DFT results

NbNi2 (Cmcm) (+1.6% biaxial strain in the (001) plane, other dimensions held) was studied in LAK, where its density of electronic states g(E) within roughly 0.2 eV on either side of the Fermi level equals 0.520 states/eV per atom.
Within PBEsol, YZn4Ag (F-43m) (on the lattice of YPd4Ag) is found to have a density of electronic states g(E) within roughly 0.2 eV on either side of the Fermi level of 0.527 states/eV per atom, a Drude ħω_p (rms average over x, y and z) of 5.261 eV and a ρ × λ (directional average) of 11.10 10⁻¹⁶ Ω m².
Within PBEsol+SOC, SrGa2H2 (P-3m1) is found to have a density of electronic states g(E) within roughly 0.2 eV on either side of the Fermi level of 0.048 states/eV per atom.
Ca6InGaO2 (Fm-3m) (at 1 GPa) was studied in PBEsol+D3(BJ), where its density of electronic states g(E) within roughly 0.2 eV on either side of the Fermi level equals 0.739 states/eV per atom.
LiIr2 (Fd-3m) was studied in AM05+U, where its density of electronic states g(E) within roughly 0.2 eV on either side of the Fermi level equals 1.661 states/eV per atom, its elastic stiffness c11 equals 179.1 GPa, its elastic stiffness c12 equals 192.5 GPa and its elastic stiffness c44 equals 71.26 GPa.
In2Au4AsBi (Fmmm) (on the lattice of In2Au4SbBi) was studied in r2SCAN (remark: doubtful), where its density of electronic states g(E) within roughly 0.2 eV on either side of the Fermi level equals 0.466 states/eV per atom.
LiCu2BiS4 (I-42m) (-1.5% biaxial strain in the (001) plane) was studied in MS1, where its density of electronic states g(E) within roughly 0.2 eV on either side of the Fermi level equals 0.403 states/eV per atom.
Ta2W4Mo (R-3m) (-0.8% uniaxial strain along [0001]) was studied in BEEF-vdW, where its density of electronic states g(E) within roughly 0.2 eV on either side of the Fermi level equals 0.406 states/eV per atom, its strain-induced change in total energy equals 0.958 meV/atom and its uniaxial stress σ (positive in tension) equals -2.229 GPa.